Calculated properties

| Compound | Symmetry | System | Theory | Result |
|---|---|---|---|---|
| MgZrSb2 | R-3m, no. 166 | (11-20) slab, slab thickness = 6.0 Å | DFT-PBE | γ_surf 0.9 J m⁻² |
| TiWO5 | Pmc21, no. 26 | point defect Hf_Ti, 1/4 substitution | HSEsol | computed widest band gap in the vicinity of the Fermi level 3.589 eV; computed energy gap between occupied and unoccupied states 3.589 eV |